Computed values

H-covered Ge(001)-2×1, reaction H* + H* → H2(g) (recombinative desorption) at the two atoms of one dimer (Ge-H and Ge-H), 2.56 nm² cell by HSE06-D3(BJ)//r²SCAN+rVV10 with a ωB97M-V cluster correction (remark: r2SCAN+rVV10 missed its lab check on barriers) -> activation energy barrier (Ea) 2.53 eV, reverse reaction barrier relative to the adsorbed product state 1.11 eV
otherwise hydrogen-covered In0.25Ga0.75N(0001) surface, reaction NH3(g) + CH3* → NH2* + CH4(g) (exchange with a surface group; the molecule's H atom bonds to the surface group's C atom, and the rest of the molecule stays on the surface) at a surface Ga atom, 0.75 ML H coverage, H on an adjacent Ga, 1.11 nm² surface cell by HSE06-D3(BJ)//r²SCAN+rVV10 (remark: not checked against measurements; one random arrangement of the alloy) -> forward reaction barrier from the adsorbed state 1.54 eV, TS energy vs. separated reactants -0.23 eV, reverse reaction barrier relative to the adsorbed product state 0.43 eV
α-cristobalite SiO2(101) with 4.9 single silanols per nm², reaction O-Si(nPr)(OMe)2* + H → O-Si(OMe)2* + C3H8 (ligand's removal by a hydrogen atom; following O-H* + Si(nPr)(OMe)3 → O-Si(nPr)(OMe)2* + MeOH; the grafted Si is bonded to one O of the surface), 1.63 nm² cell by r²SCAN+rVV10 (remark: not checked against measurements) -> forward reaction barrier from the adsorbed state 1.19 eV, TS energy vs. separated reactants 1.15 eV, reverse reaction barrier relative to the adsorbed product state 1.86 eV, overall activation energy, largest rise from any state to a later one, with desorption included 1.19 eV
OH-covered Cu2O(100) (5.6 bridging OH per nm²), a model for native Cu oxide, reaction [C6H6N]* + MoCl5 → Cl* + [C6H6N]MoCl4 at a full inhibitor layer of aniline (bound by aniline + OH* → C6H6N* + H2O; 4.2 per nm²), slab cell with a surface area of 1.43 nm² by rev-vdW-DF2//r²SCAN+rVV10 (remark: not checked against measurements; a surface atom is drawn up, over an unknown barrier; from a constrained structure, not a true saddle; its electronic state is in doubt; the adsorbed precursor is ionized, so this holds only at about one per cell) -> transition-state energy relative to the adsorbed state 2.33 eV
bare Co(0001) slab, reaction AcOH → C2H3O2* + H* (by C-H scission; AcOH = acetic acid), slab cell with a surface area of 0.84 nm² by RPBE//r²SCAN+rVV10 (remark: r2SCAN+rVV10 missed its lab check on barriers) -> transition-state energy relative to the adsorbed state 1.46 eV, apparent activation energy relative to the separated reactants 1.38 eV
a-HfO2 (6.7 OH/nm²), reaction O-H* + Hf(NMe2)4 → O-Hf(NMe2)3* + HNMe2 (Hf(NMe2)4 = tetrakis(dimethylamido)hafnium) at a full inhibitor layer of 1,3-dimethylimidazol-2-ylidene (bound by IMe + H* → C5H9N2*; 0.8 per nm²), slab cell with a surface area of 1.19 nm² by ωB97M-V//r²SCAN+rVV10 (remark: not checked against measurements; crowded by its periodic images; one patch of a glass that a learned potential made) -> transition-state energy relative to the adsorbed state 0.27 eV
a-Ta2O5 (4.7 OH/nm²), reaction MoCl5 → MoCl4* + Cl* at a full inhibitor layer of butanethiol (bound by BuSH + OH* → C4H9S* + H2O; 3.1 per nm²), slab cell with a surface area of 1.27 nm² by HSE06-D3(BJ)//r²SCAN+rVV10 (remark: not checked against measurements; an unconfirmed saddle; one patch of a glass that a learned potential made; the slab has a lower form) -> transition-state energy relative to the adsorbed state 0.54 eV
amorphous Si3N4 with 4.3 NH2 and 4.3 NH per 100 Å² of surface, reaction N-H* + MoO2(acac)2 → N-MoO2(acac)* + Hacac (MoO2(acac)2 = bis(acetylacetonato)dioxomolybdenum) at a full inhibitor layer of acetylacetone (enol) (bound by Hacac + NH2* → C5H7O2* + NH3; 3.4 per nm²), less one molecule per cell,, slab cell with a surface area of 1.16 nm² by rev-vdW-DF2//r²SCAN+rVV10 (remark: not checked against measurements; crowded by its periodic images; its edge-sharing tetrahedra may be unusually reactive; one patch of a glass that a learned potential made; the slab has a lower form) -> transition-state energy relative to the adsorbed state 2.17 eV
hydroxylated monoclinic ZrO2(-111), with 4.5 bridging OH per nm², reaction C4H9S* + H2 → BuSH + H* at a full inhibitor layer of butanethiol (bound by BuSH + OH* → C4H9S* + H2O; 3.0 per nm²), 1.33 nm² cell by HSE06-D3(BJ)//r²SCAN+rVV10 (remark: r2SCAN+rVV10 missed its lab check on layers' densities and losses; a higher saddle may lie on the way; the reference surface relaxed to a lower form; the surface rearranged as it relaxed) -> transition-state energy relative to the adsorbed state 0.85 eV, apparent activation energy relative to the separated reactants 0.74 eV
amorphous Al2O3 with 7.2 OH per nm², reaction C5H7O2* + H2 → Hacac + H* at a full inhibitor layer of acetylacetone (enol) (bound by Hacac + OH* → C5H7O2* + H2O; 3.6 per nm²), 1.11 nm² cell by rev-vdW-DF2//r²SCAN+rVV10 (remark: r2SCAN+rVV10 missed its lab check on layers' densities and losses; one patch of a glass that a learned potential made; the slab has a lower form) -> transition-state energy relative to the adsorbed state 1.75 eV, apparent activation energy relative to the separated reactants 1.61 eV, ΔE_rxn (separated reactants → adsorbed products) 1.57 eV, ΔE, separated reactants → separated products 1.85 eV, gaseous product desorption energy 0.28 eV
otherwise bare Si(001)-(2×1), reaction SiH2* → Si* + H2(g) (elimination from an adsorbed fragment; the group's H leaves with one of its own H atoms) bridging the two atoms of one dimer (Si and Si), lateral cell area of 2.36 nm² by RPBE//r²SCAN+rVV10 (remark: not checked against measurements; a higher saddle may lie on the way) -> activation energy barrier (Ea) 1.53 eV, reverse reaction barrier relative to the adsorbed product state 0.19 eV, overall activation energy, largest rise from any state to a later one, with desorption included 1.59 eV
bare W(110) slab, reaction C4H7O* + H2 → butanal + H* at a full inhibitor layer of butanal (bound by butanal → C4H7O* + ½ H2; 4.0 per nm²), slab cell with a surface area of 1.48 nm² by r²SCAN+rVV10 (remark: this method missed its lab check on layers' densities and losses; a lower path may exist; the saddle may be that of another motion) -> transition-state energy relative to the adsorbed state 1.11 eV, apparent activation energy relative to the separated reactants 1.06 eV
bare C54-TiSi2(001), reaction Ru(tmm)(CO)3 → Ru(tmm)(CO)2* + CO* (with further changes of bonds; Ru(tmm)(CO)3 = tricarbonyl(trimethylenemethane)ruthenium), 1.57 nm² cell by rev-vdW-DF2//r²SCAN+rVV10 (remark: r2SCAN+rVV10 missed its lab check on barriers; a higher saddle may lie on the way; other bonds change too; the slab has a lower form) -> transition-state energy relative to the adsorbed state 0.46 eV, apparent activation energy relative to the separated reactants -2.26 eV
GaF3(01-12) (5-fold-coordinated site), ligand transfer F* + AlCl(CH3)2 → Cl* + AlF(CH3)2, which hands Cl to a top Ga atom (originally bonded to 5 F), A = 2.01 nm² per surface cell by r²SCAN+rVV10 (remark: this method missed its lab check on barriers; no saddle was found; the ligand ends on another atom) -> intrinsic barrier from the adsorbed state 1.90 eV
amorphous Si2N2O with 1.7 NH2, 3.4 OH and 3.4 NH per nm², reaction O-H* + MoF6 → O-MoF5* + HF, 1.18 nm² cell by rev-vdW-DF2//r²SCAN+rVV10 (remark: r2SCAN+rVV10 missed its lab check on barriers; includes a surface proton's move; its edge-sharing tetrahedra may be unusually reactive; one patch of a glass that a learned potential made; the slab has a lower form) -> transition-state energy relative to the adsorbed state 0.75 eV
Si(001)-(2×1):H with one As atom in the nearest like top-layer position not directly bonded to the reaction site, which is itself not part of the H coverage, reaction Cl* + H* → HCl(g) (recombinative desorption) at the two atoms of one dimer (Si-Cl and Si-H), As with no H attached, in-plane cell area 2.36 nm2 by rev-vdW-DF2//r²SCAN+rVV10 (remark: r2SCAN+rVV10 missed its lab check on barriers; the saddle may be that of another motion) -> activation energy barrier (Ea) 2.56 eV, reverse reaction barrier relative to the adsorbed product state 0.07 eV, overall activation energy, largest rise from any state to a later one, with desorption included 2.80 eV
otherwise H-covered Si(110), reaction SiHCl3(g) → SiHCl2* + Cl* (dissociative adsorption; SiHCl2 goes to the Ge atom and Cl to the Si atom) at two bonded surface atoms (bare Si and bare Ge), 1.25 nm² cell by r²SCAN+rVV10 (remark: this method missed its lab check on barriers) -> forward reaction barrier from the adsorbed state 0.27 eV, TS energy vs. separated reactants -0.09 eV, Ea,rev 2.02 eV, effective energy barrier (largest climb from any state to any later state on the path) 0.27 eV
bare Cu(111), reaction AlMe2(OiPr) → AlMe2* + OiPr* (AlMe2(OiPr) = isopropoxodimethylaluminium), 0.88 nm² cell by optB88-vdW//r²SCAN+rVV10 (remark: r2SCAN+rVV10 missed its lab check on barriers) -> transition-state energy relative to the adsorbed state 0.88 eV, apparent activation energy relative to the separated reactants -0.41 eV
borophosphosilicate glass with a 3:2:14 molar ratio of boron to phosphorus to silicon (model composition Si28B6P4O75), reaction Si-O + NH3 → Si-NH2 + H-O of one molecule with one Si-O bond, one bond chosen as representative, 1.64 Å long, coordination 4 O at the attacked Si and 2 Si at the leaving O, angle at that O 128° by PBE0-D3(BJ) on r²SCAN+rVV10 geometries (remark: barely checked against measurements; the glass is a bond-switching model; other bonds change too; probably about 0.2 eV too low, to judge by coupled cluster on molecules; includes the molecule's move from another atom, where it may react more easily) -> ETS − E(lowest state of the molecule beside the bond) 2.78 eV
MgAl2O4 in the amorphous state, reaction Al-O + H2O → Al-OH + H-O of one molecule with one Al-O bond, single representative site, bond length 1.91 Å, nearest neighbors 6 O for the attacked Al and 3 Al and 1 Mg for the leaving O, whose other bonds lie at 91°, 95° and 166° to the breaking bond by r²SCAN on r²SCAN+rVV10 geometries (remark: barely checked against measurements; a learned potential made the glass; other bonds change too; probably about 0.2 eV too low, to judge by coupled cluster on molecules; the search is unsure in glasses with a metal; includes the molecule's move from another atom, where it may react more easily) -> ETS − E(lowest state of the molecule beside the bond) 2.69 eV
monolayer MoS2, with one top S in 16 missing, etch step F2(g) → F (on 1 S) + F (on 3 Mo) (F2 breaking its F-F bond), 1.40 nm² slab model by r²SCAN+rVV10 (remark: not checked against measurements; no saddle was found) -> reaction barrier relative to the initial structure of the pathway 0.00 eV
Ir(111) with 8.8×10¹⁴ F/cm² on its terrace, etch step *IrF3 + *F → IrF4(g) (the Ir is an adatom, and takes F from the terrace), A = 1.02 nm² per surface cell by RPBE//r²SCAN+rVV10 (remark: not checked against measurements) -> forward activation energy 0.94 eV, activation energy of the reverse reaction, measured from the adsorbed products 0.20 eV
bare Pt(111), reaction hexyne → C6H9* + H* (by C-H scission; hexyne = 3-hexyne), 1.07 nm² cell by RPBE//r²SCAN+rVV10 (remark: r2SCAN+rVV10 missed its lab check on barriers; its electronic state is in doubt) -> transition-state energy relative to the adsorbed state 1.13 eV, apparent activation energy relative to the separated reactants -0.18 eV
bare Ru(0001), reaction TiCl2* → TiCl* + Cl* (further dissociation; following TiCl4 → TiCl3* + Cl* and then TiCl3* → TiCl2* + Cl*; the grafted Ti is bonded to four Ru of the surface), 1.01 nm² cell by RPBE//r²SCAN+rVV10 (remark: not checked against measurements) -> activation energy barrier (Ea) 0.77 eV, Ea,rev -0.01 eV
MgCl2 (10-14), ligand transfer Cl* + Hacac → acac* + HCl, which hands acac to a top Mg atom (originally bonded to 5 Cl), A = 1.56 nm² per surface cell by ωB97M-V//r²SCAN+rVV10 (remark: r2SCAN+rVV10 missed its lab check on barriers; a higher saddle may lie on the way; a lower path may exist; the saddle may be that of another motion) -> intrinsic barrier from the adsorbed state 1.64 eV, ETS relative to the separated reactants 0.27 eV, activation energy of the reverse reaction, measured from the adsorbed products 0.10 eV
amorphous MoO3 with 4.1 OH per nm² (a model of molybdenum's native oxide), carrying the product of O-H* + MoO2Cl2 → O-MoO2Cl* + HCl, reaction MoO2Cl* + H2 → (MoO2Cl·H2)* (with its H-H bond parted), slab cell with a surface area of 1.46 nm² by r²SCAN+rVV10 (remark: not checked against measurements; a structure isn't fully relaxed; one patch of a glass that a learned potential made; the path was followed in a higher electronic state; the precursor's own reaction is doubtful) -> transition-state energy relative to the adsorbed state 1.69 eV, apparent activation energy relative to the separated reactants 1.65 eV
adsorbate-free AlN(10-10), reaction Be (adatom) + Al (top layer) → Be (top layer) + Al (adatom) (an adatom's exchange into the top layer), lateral cell area of 1.23 nm² by rev-vdW-DF2//r²SCAN+rVV10 (remark: not checked against measurements) -> activation energy barrier (Ea) 1.06 eV, Ea,rev 1.82 eV
bare anatase TiO2(001), etch step CF4(g) → CF3 (on 1 O and 1 Ti) + F (on 1 Ti) (CF4 breaking its C-F bond), 1.28 nm² cell by r²SCAN+rVV10 (remark: not checked against measurements; a higher saddle may lie on the way; the saddle covers only a later part of the step) -> intrinsic barrier from the adsorbed state 1.66 eV, ETS relative to the separated reactants 1.38 eV, overall activation barrier (maximum energy increase from any state to a subsequent one) 1.66 eV